compound & symmetry & system & experiment & functional & result \\
\hline
TiAgCuAl & P4mm & - & - & MACE-MPA-0 (machine-learned potential) & modulus of rigidity (Hill average) 49.41 GPa; Hill-averaged Young's modulus 130.4 GPa; C11 171.6 GPa; C12 86.43 GPa; C13 105.8 GPa; C33 145.8 GPa \\
SrCdO₂ & P4/mmm & - & - & PBEsol & modulus of rigidity (Hill average) 58.87 GPa; Hill-averaged Young's modulus 150.2 GPa; highest Γ-point phonon frequency of the simulation cell 407.1 1/cm; mixing energy relative to CdO and SrO in the Fm3̄m structure 35.47 meV/atom; ν (Hill average) 0.276; longitudinal wave velocity of the polycrystalline aggregate 5.429 km s⁻¹ \\
AlBAs₂ & R3m & -2.25% isotropic strain within the (0001) plane & - & PBEsol & modulus of rigidity (Hill average) 56.59 GPa; Hill-averaged Young's modulus 143.1 GPa; C11 173.4 GPa; C12 50.33 GPa; C13 58.60 GPa; C33 240.4 GPa \\
ordered Hg₀.₅Cd₀.₅S & P3m1 & - & - & PET-MAD-S 1.6 (machine-learned potential) & modulus of rigidity (Hill average) 13.64 GPa; Hill-averaged Young's modulus 37.93 GPa; C11 77.88 GPa; C12 51.83 GPa; C13 42.34 GPa; C33 87.97 GPa \\
In2AlNAs2 & I-4m2 & - & - & PBEsol & modulus of rigidity (Hill average) 34.06 GPa; Hill-averaged Young's modulus 89.33 GPa; C11 135.6 GPa; C12 41.50 GPa; C13 63.42 GPa; C33 104.1 GPa \\
InAl₂N₃ & P3m1 & -3% isotropic strain within the (0001) plane & - & PBEsol & modulus of rigidity (Hill average) 85.07 GPa; Hill-averaged Young's modulus 224.3 GPa; C11 352.5 GPa; C12 144.3 GPa; C13 106.0 GPa \\
B2 rhodium aluminide & Pm3̄m & - & - & PET-OMAD-S (machine-learned potential) & modulus of rigidity (Hill average) 99.10 GPa; Hill-averaged Young's modulus 253.3 GPa; C11 299.4 GPa; C12 135.8 GPa; C44 112.7 GPa; ν (Hill average) 0.278 \\
Ba3CdF8 & Pm-3m & - & - & PBEsol & modulus of rigidity (Hill average) 22.45 GPa; Hill-averaged Young's modulus 60.93 GPa; highest Γ-point phonon frequency of the simulation cell 338.2 1/cm; ν (Hill average) 0.357; longitudinal wave velocity of the polycrystalline aggregate 4.350 km s⁻¹; transverse sound velocity vt of the polycrystalline aggregate 2.050 km s⁻¹ \\
B4As3N & P-43m & - & - & LDA & modulus of rigidity (Hill average) 153.8 GPa; Hill-averaged Young's modulus 358.2 GPa; highest Γ-point phonon frequency of the simulation cell 819.0 1/cm; mixing energy relative to BN and BAs in the F4̄3m structure 450.2 meV/atom; ν (Hill average) 0.164; estimated Vickers hardness (empirical correlation) 23.23 GPa \\
osmium(IV) oxide (OsO₂) & P4₂/mnm & under an applied pressure of 5 GPa & - & PET-OMAD-S (machine-learned potential) & modulus of rigidity (Hill average) 76.82 GPa; Hill-averaged Young's modulus 212.7 GPa; C11 321.1 GPa; C12 304.3 GPa; C13 232.8 GPa; C33 655.0 GPa \\
zircon-type LuVO4 & I41/amd & - & - & PBEsol & modulus of rigidity (Hill average) 54.86 GPa; Hill-averaged Young's modulus 146.4 GPa; C11 268.4 GPa; C12 56.13 GPa; C13 92.91 GPa; C33 317.1 GPa \\
carobbiite (potassium fluoride) & - & - & shear modulus 16 GPa, Young's modulus 41 GPa, C11 65.6 GPa (NaCl structure, single crystal, 298 K, adiabatic, ultrasonic), C12 14.6 GPa (NaCl type, single crystal, 298 K), C44 12.5 GPa (single crystal, 300 K), Poisson's ratio 0.28 & PBEsol & modulus of rigidity (Hill average) 18.41 GPa; Hill-averaged Young's modulus 46.82 GPa; C11 72.70 GPa; C12 15.00 GPa; C44 13.51 GPa; ν (Hill average) 0.272 \\
HfNiGe & F4̄3m & - & - & PET-OMat-S (machine-learned potential) & modulus of rigidity (Hill average) 84.47 GPa; Hill-averaged Young's modulus 211.4 GPa; C11 252.1 GPa; C12 86.60 GPa; C44 85.65 GPa; ν (Hill average) 0.251 \\
wurtzite silver monobromide & - & - & AgBr (Fm-3m): shear modulus 8.8 GPa, Young's modulus 25.3 GPa & PBEsol & modulus of rigidity (Hill average) 3.93 GPa; Hill-averaged Young's modulus 11.38 GPa; C11 42.84 GPa; C12 35.48 GPa; C13 32.65 GPa \\
InBP₂ & R3m & - & - & PET-OMAD-S (machine-learned potential) & modulus of rigidity (Hill average) 44.06 GPa; Hill-averaged Young's modulus 113.3 GPa; C11 125.3 GPa; C12 50.54 GPa; C13 61.10 GPa; C33 229.7 GPa \\
Mo₃Ag & Pm3̄m & - & - & PET-OMAD-S (machine-learned potential) & modulus of rigidity (Hill average) 80.23 GPa; Hill-averaged Young's modulus 215.7 GPa; C11 283.0 GPa; C12 205.1 GPa; C44 129.6 GPa; ν (Hill average) 0.344 \\